According to transition-state theory on ωB97M-V//r2SCAN+rVV10, the reaction O-H* + Hf(NMe2)4 → O-Hf(NMe2)3* + HNMe2 (Hf(NMe2)4 = tetrakis(dimethylamido)hafnium) at a full inhibitor layer of 1,2,4-triazole (bound by triazole + OH* → C2H2N3* + H2O; 3.4 per nm²) on amorphous SiO2 surface bearing 4.1 OH groups per nm² (in-plane cell area 1.45 nm², pressure of the gas 10 Pa) (remark: not checked against measurements; a higher saddle may lie on the way; an unconfirmed saddle; one patch of a glass that a learned potential made; other bonds change too; the slab has a lower form; with estimated vibrations) has a log10 of the net rate per site in s⁻¹, ignoring competing reactions (150 °C) of -1.7, a log10 of the net rate per site in s⁻¹, ignoring competing reactions (250 °C) of -2.3 and a log10 of the net rate per site in s⁻¹, ignoring competing reactions (350 °C) of -2.7.